Computed values

O diffusion along the coincidence interface of Cu(111) with Al-terminated α-Al2O3(0001), matched at 13:4 surface cells, rotated by 13.9°, Al2O3 strained by -4.2% and -4.2% by PBEsol (remark: the same calculation in r2SCAN missed its lab check; an idealized interface; the cell's two interfaces act on each other across the thin layer) -> E_m of interstitial O along [-101] 1.73 eV, E_m of interstitial O along [1-21] 1.73 eV
a-GaZnO (Ga:Zn = 5:1), O atom (bonded to 3 Ga; 2.79 Å from the defect) at interstitial H (charge -1; as a hydroxyl; nearest metals Zn at 2.2 Å, Ga at 2.6 Å, Ga at 2.7 Å, Ga at 2.8 Å and Ga at 2.9 Å) by r²SCAN (remark: not checked against measurements; a learned potential made the glass; metals trap two of the electrons; includes a lasting rearrangement of the glass; without the cell's charged background, about 0.2 eV higher per unit of positive charge; with the core hole its sign may differ) -> O 1s BE shift (initial state only) vs. mean O BE of the defect-free film -0.50 eV, initial-state O 1s core-level binding energy shift relative to the same atom in the defect-free structure -0.16 eV
hafnium dioxide (HfO2) (Pca2_1), (F_O + H_i) complex, charge -1, spin 1/2, on the O site with 3 Hf at a mean 2.10 Å, about C1 symmetry, nucleus: Hf with 1 H at 1.98 Å, 6 O at 2.07 to 2.58 Å and 1 F at 2.54 Å, with the most spin by HSE06 (remark: hardly checked against measurements for such a metal; this charge is never the stable one; the electron may be partly the host's own; the orbital term is left out, and may be large; the isotropic part lacks core polarization) -> hafnium-177 hyperfine interaction tensor eigenvalue closest to zero 32.0 MHz, ¹⁷⁷Hf A-tensor eigenvalue of intermediate magnitude 35.6 MHz, ¹⁷⁷Hf principal hyperfine coupling constant (largest in magnitude) 52.1 MHz
bare C54-TiSi2(001), Co atom (bonded to 5 C, and to Si of the surface; one of 2 alike) of intact adsorbed dicobalt hexacarbonyl tert-butylacetylene, coverage 0.64 per nm² by RPBE ΔSCF on r2SCAN+rVV10 geometries (remark: its lab check passed, but had no case like this; the thin slab distorts; the surface is metastable, as it has a lower form; partly dissociated, with a bond stretched by over 18%; its calibration, in a metal, may not carry over; less sure for a transition metal in a compound) -> Co 2p3/2 core-level binding energy (CLBE, Fermi-level reference, aligned to one measured peak) 779.27 eV